Calculated properties

At the r2SCAN level, Ca-Ti co-doped h-BN-like AlN (8.33% Ca, 8.33% Ti of cation sites), constrained to be planar (εxx = εyy = -2% referred to the wurtzite phase's (0001) plane, one SQS realization, Al40Ca4Ti4N48) (remark: not checked against measurements) shows a cell length a of 3.120 Å and a c-axis length of 4.620 Å.

At the transition-state theory on rev-vdW-DF2//r2SCAN+rVV10 level, the reaction N-H* + SiMe2Cl2 → N-SiMe2Cl* + HCl (first ligand exchange) on β-Si3N4(0001) slab with 6.0 NH2 and 6.0 NH surface sites per nm² (1.50 nm² surface cell) (remark: r2SCAN+rVV10 missed its lab check on barriers) shows a log_10 k(300 °C) for barrier crossing by the adsorbed reactant (k in s⁻¹) of 5.3 and a log_10 k(400 °C) for barrier crossing by the adsorbed reactant (k in s⁻¹) of 6.2.

At the r2SCAN+rVV10 on rescaled r2SCAN geometries level, the V_Ti–O complex in Ti2CN [#141] (5 Ti neighboring O, with off-lattice displacement of host C) (remark: not checked against measurements; the lowest interstitial has a host atom off its site, which may take a high barrier to reach; in the undisturbed crystal it would dissolve less, bind to vacancies much more strongly and perhaps move faster) shows a ZPE-uncorrected E_bind(O_i–vacancy) with attraction taken as positive of 4.21 eV and an O–vacancy binding energy (relative to interstitial O, positive for attraction, with r2SCAN ZPE correction) of 4.21 eV.

At the PW6B95-D3(BJ)//ωB97X-D3(BJ) level, the gas-phase oxygen transfer Ir(Me-amd)(CO)2 + N2O → IrO(Me-amd)(CO)2 + N2 (Me-amd: N,N'-dimethylacetamidinate) (remark: the same calculation in ωB97M-V missed its lab check on activation energies; spin-contaminated; a far lower saddle may exist) shows an enthalpy barrier at 298 K with respect to the free reactants on the singlet potential energy surface of 166.8 kJ/mol.